Simulation summary

## CuAg3O2 in R-3m
DFT (r2SCAN) results
conduction-band effective mass: 1.45 m_e

## MnFeB₂ in #31, (100) face, 4.4 Å thick
DFT (PBEsol) results
magnetic moment per atom: 0.85 Bohr magnetons per atom

## 2H graphite (C), V_C⁰ center (site 1 of 2), referenced to the elemental phases, 48 atoms per supercell, biaxial ε∥ = +3% in (0001)
DFT-LDA results
remark: doubtful: it includes the strain energy of another functional's geometry
defect formation energy: 8.38 eV

## Sc₃BiO₆ in #146, V_Sc⁰ center (site 2 of 3), 40 atoms per supercell
DFT (PBEsol) results
net spin magnetic moment per cell: 0.998 Bohr magnetons
maximum local spin moment: 0.152 Bohr magnetons